{"formula": "(001) facet of monoclinic-phase HfO2, fluorinated to 7.6 bridging F per nm²", "case": "surface Hf atom (bonded to 4 O and 2 F, and to F of the adsorbate; 1.1 Å below the adsorbate-free surface's top heavy atom) beside reacted hexafluoroacetylacetone (enol) (split into C5HF6O2 (on Hf) and H (on O)), coverage 0.95 × 10¹⁴ cm⁻²", "xc": "PBEsol ΔSCF on r2SCAN+rVV10 geometries", "remark": "its lab check passed, but had no case like this; one of several forms of this termination; the surface is metastable, as it has a lower form; other products may be lower; less sure for a transition metal in a compound", "ΔE_B(Hf 4f7/2) relative to the substrate line [eV]": 0.17}